formula	symmetry	method	remark	hole mass (harmonic mean over directions) [m_e]
Sr2TiPbO6	Amm2, no. 38	r2SCAN	doubtful	0.777